DFT results

crystal & symmetry & case & functional & remark & deuterium-to-hydrogen diffusivity ratio at 100 °C & deuterium-to-hydrogen diffusivity ratio at 400 °C & deuterium-to-hydrogen diffusivity ratio at 800 °C \\
\hline
ZrC & No. 225 & diffusion of interstitial H, no tunneling & r²SCAN + harmonic transition-state theory & not checked against measurements; most of the impurity would be trapped at vacancies, so a measured diffusivity would be lower & 0.24 & 0.45 & 0.58 \\
TiN & No. 225 & diffusion of interstitial H, no tunneling & r²SCAN + harmonic transition-state theory & not checked against measurements & 0.65 & 0.71 & 0.70 \\
Mo3Si & Pm-3n & H migration by the interstitial mechanism, no tunneling & r²SCAN + harmonic transition-state theory & not checked against measurements & 0.55 & 0.69 & 0.71 \\